First-principles data

formula, space group, system, functional, EA [eV]
BaThSb2, R-3m, "(11-20) surface, 9.2 Å film", HSE06, 3.02